Simulation summary

| compound | symmetry | case | method | hole effective mass (harmonic mean over directions) [m_0] |
|---|---|---|---|---|
| CS14 | R-3m | at 6 GPa | r2SCAN+D4 | 1.633 |